First-principles data

Formula	Symmetry	Case	Method	Remark	Result
rhombohedral Au2CuZn4	R-3m	neutral Cu-on-Zn antisite defect (CuZn) (13-fold site), 28-atom cell	r2SCAN+SOC	doubtful	D(E) averaged from about 0.4 eV below to about 0.4 eV above EF 0.235 states/eV per atom
rhombohedral PtPbBi6I12	R-3	Se-on-I substitution (SeI) (2-fold site), 1 in 24	HSE06+D3(BJ)	doubtful: it includes the strain energy of another functional's geometry	substitutional energy 1.0 eV